At the DFT (r2SCAN) level, CsNaMn<sub>2</sub>As<sub>2</sub> in P4/nmm shows a maximum local moment m<sub>max</sub> of 4.03 Bohr magnetons, a J<sub>s</sub> of 0.00 T and an energy of the lowest non-ferromagnetic order relative to the ferromagnetic state of -396 meV per magnetic atom.